Computed values

When AlZr2Si (Amm2, orthorhombic) is calculated with r2SCAN meta-GGA, the energy of formation is -0.79 eV per atom. We ran r2SCAN+rVV10 on C14 Co3Mo2Si and found that its energy of formation is -0.20 eV per atom. We ran r2SCAN meta-GGA on Cr2Sc4O9 (P-3c1, trigonal) and found that its energy of formation is -3.33 eV per atom. When BiO2 (C2/c) is calculated with r2SCAN+rVV10, the energy of formation is -1.18 eV per atom. We ran optB86b-vdW on rhombohedral Sb2Te3 (R-3m, rhombohedral) and found that its energy of formation is -0.12 eV per atom. As measured, Sb2Te3 (R-3m) has a formation enthalpy of -56.5 kJ/mol (rhombohedral, 298 K). When TiTl2O3 (Pnma, orthorhombic) is calculated with r2SCAN meta-GGA, the energy of formation is -2.08 eV per atom. We ran r2SCAN+U on Cr3Mn2O12 (P21/c, monoclinic) and found that its energy of formation is -1.72 eV per atom. We ran r2SCAN+rVV10 on In2MgGe2 (P4/mbm, tetragonal) and found that its energy of formation is 0.09 eV per atom. When Ga5Ni2Y (Immm, orthorhombic) is calculated with r2SCAN meta-GGA, the energy of formation is -0.51 eV per atom. We ran r2SCAN meta-GGA on Au3BaSi (P4/nmm, tetragonal) and found that its energy of formation is -0.61 eV per atom. We ran r2SCAN+U on TiMnCa4O8 (P-1, triclinic) and found that its energy of formation is -3.09 eV per atom. When Tb2SrO4 (Pnma, orthorhombic) is calculated with r2SCAN meta-GGA, the energy of formation is -3.62 eV per atom.